HHf$_2$Rh$_6$ [Fm$\bar{3}$m] was studied in DFT (r2SCAN), where its net magnetic moment μ equals 0.00 μ_B/atom.

Within hybrid DFT (HSE06), O$_4$SnZr [P2/c] is found to have a net magnetic moment μ of 0.00 μ_B/atom.

Within r²SCAN+rVV10, AsGaSc$_2$ [Cmcm] is found to have a net magnetic moment μ of 0.00 μ_B/atom.

Within DFT (r2SCAN), Heusler GeMnNi$_2$ is found to have a net magnetic moment μ of 1.09 μ_B/atom.

CdSSeZn [R3m] was studied in HSE06+D3, where its net magnetic moment μ equals 0.00 μ_B/atom.

Hf2TaB6 [P6/mmm] was studied in DFT (r2SCAN), where its net magnetic moment μ equals 0.00 μ_B/atom.

ErTi4N6 [Cmcm] was studied in DFT (r2SCAN) (remark: 4f moments left out), where its net magnetic moment μ equals 0.00 μ_B/atom.

Within hybrid DFT (HSE06), BaZnSiO$_4$ (barium zinc orthosilicate) [P6$_3$] is found to have a net magnetic moment μ of 0.00 μ_B/atom.

BiFe$_{15}$Pt$_{40}$ [P1] was studied in DFT (r2SCAN), where its net magnetic moment μ equals 1.13 μ_B/atom.

Within DFT (r2SCAN), double perovskite IrLa$_2$MgO$_6$ is found to have a net magnetic moment μ of 0.00 μ_B/atom.

B$_2$W$_3$ [P4/mbm] was studied in DFT (r2SCAN), where its net magnetic moment μ equals 0.00 μ_B/atom.

galena (lead sulfide) [Fm$\bar{3}$m] was studied in r²SCAN+rVV10, where its net magnetic moment μ equals 0.00 μ_B/atom.

Cu$_6$In$_6$Nd [Immm] was studied in DFT (r2SCAN) (remark: 4f moments left out), where its net magnetic moment μ equals 0.00 μ_B/atom.

Within HSEsol, CaMg$_3$Te$_{16}$Zn$_{12}$ [I$\bar{4}$m2] is found to have a net magnetic moment μ of 0.00 μ_B/atom.

Within DFT (r2SCAN), HgLu$_2$Ni$_2$ [Cmmm] is found to have a net magnetic moment μ of 0.00 μ_B/atom.

Tb2Au2In [P4/mbm] was studied in r²SCAN+rVV10 (remark: 4f moments left out), where its net magnetic moment μ equals 0.00 μ_B/atom.